Computed values

We ran SevenNet-0 (machine-learned potential) on Pt substituting for Pd in Pd [Fm-3m] (1 in 27) and found that its substitution energy is -0.07 eV.

We ran r2SCAN on a (100)-oriented AlCoGe surface [P4/nmm] (film 9.7 angstroms in thickness) and found that its net magnetic moment is 0.05 μB/atom.

We ran TM on a (010)-oriented ZrHf2Sc3N6 surface [C2/m] (film 4.8 angstroms in thickness) (remark: doubtful: it includes the strain energy of another functional's geometry) and found that its surface energy is 3.44 J/m2.

When a (100)-oriented HgNaPS4 surface [I-4] (film 15.9 angstroms in thickness) is calculated with HSE06 (remark: doubtful: the cells may differ in a second way, such as a distortion that only some of them made, so their differences needn't come from the stated change), the computed smallest direct gap is 3.434 eV.

When a neutral hafnium-on-rhodium antisite defect in Ti2Ni-type RhHf2 (24-atom host supercell) is calculated with r²SCAN+SOC, the density of states within about 0.4 eV of the Fermi level is 0.797 states/eV per atom.

When a neutral sulfur-on-nickel antisite defect in Ni4CoFeS8 [I-4m2] (28-atom supercell, elemental reference states) is calculated with r2SCAN, the formation energy is 3.31 eV.

When a (11-20)-oriented Zn3Sr surface [R-3m] (film 4.3 angstroms in thickness) is calculated with r²SCAN+SOC, the computed band gap is 0.00 eV.

We ran PBEsol on PuSF [P4/nmm] (remark: doubtful) and found that its density of states within about 0.4 eV of the Fermi level is 1.664 states/eV per atom and its spin polarisation near the Fermi level is 100 %.

We ran PBEsol on a cerium-for-vanadium substitution in Rh3V [Pm-3m] (substitution level 1/8) and found that its substitution energy is -0.19 eV.

When a slab model of the (110) surface of Cu2RhHf3 (around 9 Å thick, {110} surface in the parent cubic setting) is calculated with r2SCAN, the density of states within about 0.2 eV of the Fermi level is 0.866 states/eV per atom.

We ran PBEsol+D3(BJ) on a (010)-oriented Zn3HgCdTe5 surface [Cm] (film 4.4 angstroms in thickness) (remark: doubtful: it includes the strain energy of another functional's geometry) and found that its surface energy is 0.51 J/m2.

When AlIn6ScN8 [C2/m] is calculated with AK13, the computed widest gap near the Fermi level is 1.155 eV and the computed gap between filled and empty levels is 1.155 eV.

When the (11-20) surface of RbK5P2 [P3m1] (5.7 Å film) is calculated with HISS, the ionization energy is 2.09 eV.

When a (100)-oriented Al2GaCu5 surface [I4/mmm] (film 8.4 angstroms in thickness) is calculated with r2SCAN (remark: doubtful), the work function is 4.69 eV.

We ran r2SCAN on a neutral iridium vacancy in Au3Ir2Hf3 [P-62m] (24-atom host supercell) and found that its mean outward shift of the defect site's first shell of neighbours is -0.086 Å and its largest shift of a host atom is 0.203 Å.

We ran HSE12 on a lead-for-magnesium substitution in Zn3Pd4Mg [P4/mmm] (25% Pb-doped) and found that its density of states within about 0.4 eV of the Fermi level is 0.202 states/eV per atom.